Computed values

Compound & System & Functional & Remark & Result \\
\hline
hydrogenated amorphous SiCN with 39 atomic percent hydrogen (simulated as Si₃₆N₂₂C₂₈H₅₄) & reaction Si-N + HCl → Si-Cl + H-N of one molecule with one Si-N bond, at one 1.77 Å bond picked for a low transition state, with the attacked Si bonded to 1 H, 1 N and 2 C, and the leaving N to 1 H and 2 Si at angles of 114° and 121° to the bond, before the molecule comes & r²SCAN+rVV10 & the glass is a bond-switching model & Bader charge on the attacked Si atom 2.83 e; q_Bader(leaving N) -1.95 e \\
non-crystalline Si₂N₂O & reaction Si-O + H2 → Si-H + H-O of one molecule with one Si-O bond, at the top of the barrier, where Si bonded to 3 O and 1 N is attacked and O bonded to 2 Si (bond angle 120°) leaves, for one 1.63 Å bond chosen for a low TS & r²SCAN+rVV10 & a learned potential made the glass; the attacked bond doesn't fully break & Bader charge on the attacked Si atom 3.16 e; q_Bader(leaving O) -1.55 e; Bader charge on the attacking H atom of the molecule -0.50 e; transferred-H Bader charge 0.44 e \\